Al₂O₃ (amorphous, 7.2 surface OH per nm²), surface O atom (bonded to 2 Al; 2.2 Å below the adsorbate-free surface's top heavy atom) beside reacted MoF6 (split into F5MoO (with O from the slab, with no bond to the surface) and F (on Al)), adsorbate coverage of 0.90 per nm² by r2SCAN on r2SCAN+rVV10 geometries (remark: one small patch, and a learned potential made the glass; the surface is metastable, as it has a lower form; includes a rearrangement of the slab; other products may be lower) → Bader charge of O (ground state) -1.62 e, Bader charge of O (with the core hole, counting its charge) -0.88 e